hexagonal Hf2N2Se [#194]
functional: GW (G0W0@r2SCAN)
calculated least direct gap: 2.83 eV
quasiparticle weight at valence top: 0.78
quasiparticle weight at conduction bottom: 0.81
calculated band gap with spin-orbit coupling: 1.56 eV
calculated least direct gap with spin-orbit coupling: 2.80 eV

LiCuPtO4 [Imma]
functional: HSE06 hybrid DFT
calculated least direct gap: 2.08 eV
calculated band gap with spin-orbit coupling: 1.91 eV

orthorhombic Nd3Ba3NaSi6O20 [#40]
functional: HSE06 hybrid DFT
remark: 4f levels left out
calculated least direct gap: 6.40 eV

monoclinic AcSr2KSe4 [#10]
functional: HSE06 hybrid DFT
calculated least direct gap: 2.36 eV
calculated band gap with spin-orbit coupling: 2.25 eV
calculated least direct gap with spin-orbit coupling: 2.25 eV

orthorhombic KFr4Cl5 [#71]
functional: HSE06 hybrid DFT
calculated least direct gap: 5.62 eV
calculated band gap with spin-orbit coupling: 5.42 eV
calculated least direct gap with spin-orbit coupling: 5.50 eV

Ba2BiVO6 [Cmc21]
functional: HSE06 hybrid DFT
calculated least direct gap: 4.03 eV
calculated band gap with spin-orbit coupling: 3.75 eV
calculated least direct gap with spin-orbit coupling: 3.75 eV

NaAgBe2F6 [C2/c]
functional: HSE06 hybrid DFT
calculated least direct gap: 5.32 eV
calculated band gap with spin-orbit coupling: 5.25 eV

Na2TlAlF6 [R3]
functional: r2SCAN meta-GGA
calculated least direct gap: 5.41 eV
calculated band gap with spin-orbit coupling: 5.07 eV

Ca2IBr3 [P-3m1]
functional: HSE06 hybrid DFT
calculated least direct gap: 5.28 eV
calculated band gap with spin-orbit coupling: 5.06 eV
calculated least direct gap with spin-orbit coupling: 5.06 eV

orthorhombic GaGeBr3 [#63]
functional: r2SCAN+rVV10
calculated least direct gap: 2.24 eV

orthorhombic sodium tetrachloromercurate(II) [#65]
functional: HSE06 hybrid DFT
calculated least direct gap: 3.75 eV
calculated band gap with spin-orbit coupling: 3.71 eV
calculated least direct gap with spin-orbit coupling: 3.71 eV

Ba2SnTe2F2 [P-4m2]
functional: HSE06 hybrid DFT
calculated least direct gap: 1.79 eV
calculated band gap with spin-orbit coupling: 1.28 eV
calculated least direct gap with spin-orbit coupling: 1.73 eV

monoclinic Rh2PdLi2O6 [#12]
functional: HSE06 hybrid DFT
calculated least direct gap: 2.00 eV
calculated band gap with spin-orbit coupling: 1.94 eV

orthorhombic SnCuYTe2Se [#63]
functional: r2SCAN+rVV10
calculated least direct gap: 1.38 eV
calculated band gap with spin-orbit coupling: 0.90 eV

triclinic PaK4O5 [#2]
functional: HSE06 hybrid DFT
calculated least direct gap: 1.08 eV
calculated band gap with spin-orbit coupling: 1.03 eV

monoclinic Ga2Mn3Br8 [#12]
functional: HSE06 hybrid DFT
calculated least direct gap: 3.94 eV